Calculations on a neutral Cu-on-Ti antisite (next to 4 Cu and 8 Ti) in Ti3Cu (P4/mmm, #123) (supercell size: 32 atoms, chemical potential limit: Cu-rich) with PBEsol yield an E_f of 0.39 eV.
Calculations on a neutral Pb-on-Se antisite in Pb7S2Se2Te3 (P-1, #2) (28 atoms/cell) with LDA yield a calculated energy separation between the highest filled and lowest empty states of 0.000 eV.
With r2SCAN, we obtain for HfZr4N4 (I4/m) a unit-cell parameter a of 7.180 Å and a unit-cell edge length c of 4.656 Å.
Calculations on Se substituting for As in B4PAsSb2 (Pmm2) (1 in 8) with PET-OMAD-S+D3(BJ) (machine-learned potential) yield an energy of substitution of 0.80 eV.
With r2SCAN, we obtain for Te-site Br (site 1 of 2) in La8PtAs3Te4 (R-3m, #166) (sublattice concentration 1/8) an average DOS within approximately ±0.4 eV of the Fermi level of 0.628 states/eV per atom.
With r2SCAN, we obtain for Se-site I (next to 2 Cd and 2 Zn) in Cd2Zn3Se2Te3 (Cm, #8) (sublattice concentration 1/6) a unit-cell parameter a of 14.44 Å, a lattice constant b of 4.374 Å, a unit-cell edge length c of 10.70 Å, an avg. dopant–NN distance (4 neighbors) of 2.959 Å and a change in average atomic volume of 3.454 %.
Calculations on the (10-10) facet of Sc2GeS (R-3m, #166) (film thickness 4.3 Å) with HSE06 yield an average DOS within approximately ±0.2 eV of the Fermi level of 0.259 states/eV per atom.
With PBEsol, we obtain for Y4Hf4Zn7Cd (I4/mmm, #139) (middle dopant–dopant configuration) an average DOS within approximately ±0.4 eV of the Fermi level of 0.724 states/eV per atom and an energy of the pair relative to the two isolated defects of -0.078 eV.
With PBEsol, we obtain for Te substituting for S (site 3 of 8) in Cd5Hg3S8 (P3m1) (1 in 24) a calculated energy separation between the highest filled and lowest empty states of 0.082 eV.
Calculations on Ga-site Si in La3Ga (P63/mmc, #194) (sublattice concentration 1/6) with r2SCAN yield a unit-cell parameter a of 7.212 Å, a unit-cell edge length c of 5.303 Å, an avg. dopant–NN distance (12 neighbors) of 3.355 Å and a change in average atomic volume of -0.548 %.
Calculations on Si-site Fe in sillimanite (Al2SiO5) (Pnma, #62) (sublattice concentration 1/4) with r2SCAN+rVV10 yield a total spin magnetic moment of the cell of 4 μB and a maximum site-projected spin moment of 2.972 μB.
With HSE06, we obtain for S-site Se (site 3 of 6) in MgCd2Zn3S6 (P3m1, #156) (sublattice concentration 1/24) a calculated width of the largest electronic gap close to EF of 2.382 eV and a calculated energy separation between the highest filled and lowest empty states of 2.382 eV.